Formula; System; Functional; Remark; Length of the shortest aluminum–nitrogen bond [angstrom]; Longest Al-N bond distance [angstrom]; Al–O bond length to the adsorbate [angstrom]
bare (10-10) face of AlN; "surface Al atom (bonded to 3 N, and to O of the adsorbate; 0.1 Å above the adsorbate-free surface's top heavy atom; one of 2 alike) beside reacted acetylacetone (enol) (split into C5H7O2 (on Al and N) and H (on N)), adsorption density 1.08 nm⁻²"; r2SCAN+rVV10; other products may be lower; 1.88; 1.90; 1.75